Computed values

PBEsol predicts that a sheet of In4Se3S (+2.4% biaxial strain in its plane) has a hole effective mass (harmonic mean over directions) of 3.570 m₀.
Experimentally, unstrained SiC (3C, F-43m) has a hole mass of 0.45 m_e. PBE gives 3C-SiC in F-43m (+0.75% uniaxial strain along [110]) a hole effective mass (harmonic mean over directions) of 0.486 m₀, a total energy per atom referenced to zero strain of 0.639 meV per atom and a tension-positive uniaxial stress of 3.302 GPa.
LAK predicts that ordered PbHf0.5Zr0.5O3 in P4/mmm (remark: doubtful) has a hole effective mass (harmonic mean over directions) of 0.790 m₀.
PBEsol gives In2Ga3AlN6 in Cm (remark: doubtful) a hole effective mass (harmonic mean over directions) of 0.304 m₀.
Experimentally, unstrained ZnS (phase not stated) has a hole mass of 0.58 m_e. PBEsol+U gives 4H-ZnS in P63mc (+1.5% biaxial strain in the (0001) plane) a hole effective mass (harmonic mean over directions) of 0.398 m₀.
r²SCAN+rVV10 predicts that a free-standing 2D crystal of AgBP2S6 has a hole effective mass (harmonic mean over directions) of 0.821 m₀.
Experiment gives Cu2Se (phase not stated) a hole mass of 0.5 m_e (300 K). PBEsol gives Cu2Se in Pn-3m (remark: doubtful) a hole effective mass (harmonic mean over directions) of 0.654 m₀.
PBEsol gives GaSc3O6 in R3 (remark: doubtful) a hole effective mass (harmonic mean over directions) of 1.558 m₀.